Simulation summary

crystal  space group  case  functional  remark  maximum zone-center phonon frequency (no LO-TO splitting) [cm^-1]  experiment
InGa2Sb3  Imm2  -  PBEsol  without LO-TO splitting  213  -
CsCdP  No. 194  -  PET-OMat-S (machine-learned potential)  without LO-TO splitting  246  -
CdHfAs2  No. 166  fixed MgHfAs2 cell  r²SCAN  without LO-TO splitting  212  -
ZrO2  R-3m  -  rVV10  without LO-TO splitting  543  ZrO2 (monoclinic, P21/c): highest zone-centre phonon = 757 cm⁻¹ (highest Raman-active mode, Raman spectroscopy)
ordered Cd0.25Hg0.25Zn0.5Te  No. 160  -  SevenNet-0 (machine-learned potential)  without LO-TO splitting  160  -
CsLaIn2I6  No. 146  -0.8% equibiaxial strain in (0001)  r²SCAN  without LO-TO splitting  128  -
LiVCoAl  No. 216  +2.4% equibiaxial strain in (001)  PET-OMat-S (machine-learned potential)  without LO-TO splitting  494  -
AlNbPt2  No. 123  -  HSE06  without LO-TO splitting  339  -
Rb2HOBr  No. 11  uniaxially strained by +0.5% along [001]  PBEsol  without LO-TO splitting  3639  -
SnPbGe3Si3  Pm  -1% biaxial strain in the (001) plane  PBEsol  without LO-TO splitting  393  -
PbFCl-type lanthanum fluoride sulfide  -  -  r²SCAN  without LO-TO splitting  340  -
Cs2Au2HfSe3S  P1  -  PET-OMAD-S (machine-learned potential)  without LO-TO splitting  338  -
PtCl3I  No. 12  +1.2% equibiaxial strain in (001)  PET-MAD-S 1.6+D3(BJ) (machine-learned potential)  without LO-TO splitting  329  -
Ca4Bi2O  I4/mmm  +3% shear strain between [100] and [001]  PBEsol  without LO-TO splitting  313  -
ordered Sn0.1Ge0.1Si0.8  No. 160  -  PET-MAD-S 1.6 (machine-learned potential)  without LO-TO splitting  500  -
Nb5Pd  Cmmm  -2% biaxial strain in the (010) plane  PBEsol  without LO-TO splitting  259  -